## a-InGaZnO₄, O atom (bonded to 3 In and 1 Ga; 3.26 Å from the defect) at interstitial H (charge +1; as a hydroxyl; nearest metals Zn at 2.5 Å, Zn at 2.5 Å, In at 2.6 Å, In at 2.8 Å and In at 3.1 Å)
LAK on r2SCAN geometries results
remark: such values missed their lab check; a learned potential made the glass; includes a lasting rearrangement of the glass
electric quadrupole coupling constant C_Q of the O-17 nucleus: 2.64 MHz

## In-Ga-Zn oxide (amorphous, 4:2:3 metal atomic ratio), O atom (bonded to 1 In and 3 Zn at 1.89 to 2.18 Å), undefected host, quenched structure no. 3
LAK on r2SCAN geometries results
remark: such values missed their lab check; a learned potential made the glass
electric quadrupole coupling constant C_Q of the O-17 nucleus: 2.29 MHz

## amorphous Ga-Zn-O with Ga:Zn = 5:1, O atom (bonded to 2 Ga and 1 Zn at 1.79 to 2.13 Å), undefected host, quenched structure no. 2
r2SCAN with semicore states results
remark: such values missed their lab check; a learned potential made the glass
electric quadrupole coupling constant C_Q of the O-17 nucleus: -5.05 MHz

## In-Ga-Zn oxide (amorphous, 4:1:1 metal atomic ratio), O atom (bonded to 4 In; 2.42 Å from the defect) at an O vacancy holding one H (charge +1; as H on metal; the missing O was bonded to 4 In; nearest metals In at 2.0 Å, In at 2.3 Å, In at 2.6 Å, In at 2.6 Å and In at 3.5 Å)
LAK on r2SCAN geometries results
remark: such values missed their lab check; a learned potential made the glass
electric quadrupole coupling constant C_Q of the O-17 nucleus: -1.35 MHz

## In-Ga-Zn oxide (amorphous, 2:1:2 metal atomic ratio), O atom (bonded to 1 In and 3 Zn at 1.92 to 2.12 Å), undefected host, quenched structure no. 2
HSE06 on r2SCAN geometries results
remark: such values missed their lab check; a learned potential made the glass
electric quadrupole coupling constant C_Q of the O-17 nucleus: 1.84 MHz

## a-In₂O₃, O atom (bonded to 4 In; 3.16 Å from the defect) at an O vacancy holding one H (charge +1; as H on metal; the missing O was bonded to 4 In; nearest metals In at 2.2 Å, In at 2.2 Å, In at 2.4 Å, In at 2.6 Å and In at 3.6 Å)
LAK on r2SCAN geometries results
remark: such values missed their lab check; a learned potential made the glass; includes a lasting rearrangement of the glass
electric quadrupole coupling constant C_Q of the O-17 nucleus: -2.05 MHz

## In-Ga-Zn oxide (amorphous, 5:1:6 metal atomic ratio), O atom (bonded to 2 In and 1 Zn at 1.98 to 2.08 Å), undefected host, quenched structure no. 3
DFT (r2SCAN) results
remark: such values missed their lab check; a learned potential made the glass
electric quadrupole coupling constant C_Q of the O-17 nucleus: 5.13 MHz
EFG asymmetry parameter η: 0.75

## amorphous In-Ga-Zn oxide (In:Ga:Zn = 2:2:1), O atom (neighbours In at 2.06 Å (which has 5 O), In at 2.07 Å (5 O), In at 2.09 Å (5 O); 2.73 Å from the defect) at interstitial H (charge -1; as H on metal; nearest metals Zn at 1.6 Å, In at 2.3 Å, In at 2.6 Å, Ga at 3.4 Å and In at 3.6 Å)
DFT (r2SCAN) results
remark: such values missed their lab check; a learned potential made the glass; usually not the lowest form at this charge
electric quadrupole coupling constant C_Q of the O-17 nucleus: 6.19 MHz
EFG asymmetry parameter η: 0.25